First-principles data

HSE06 on r2SCAN geometries run on reduced-density amorphous InGaZnO4 (ρ = 5.53 g cm⁻³), In atom (bonded to 4 O; to 5 O without the defect; 2.89 Å from the defect) at interstitial H (charge -1; as a hydroxyl; nearest metals Zn at 2.4 Å, Zn at 2.4 Å, Ga at 2.5 Å, In at 2.9 Å and Ga at 2.9 Å) (remark: such values missed their lab check, which had only other elements; a learned potential made the glass; metals trap two of the electrons, and in HSE06 such forms are almost never as stable as charge +1; includes a lasting rearrangement of the glass) finished: quadrupole coupling C_Q of ¹¹⁵In = 307 MHz